Computed values

PW91 run on CNb2 in P-3m1, #164, (11-20) surface, 7.8 Å thick layer finished: density of electronic states g(E) within roughly 0.2 eV on either side of the Fermi level = 0.618 states/eV per atom
MS2 run on AlAsIn2P2 in P3m1, #156, Si on the As site, 1 out of 4 (remark: doubtful: the moment doesn't fit the electron count, so bands are partly filled on this k-mesh) finished: net spin magnetization integrated over the cell = 0.556 Bohr magnetons, largest atomic spin magnetic moment = 0.082 Bohr magnetons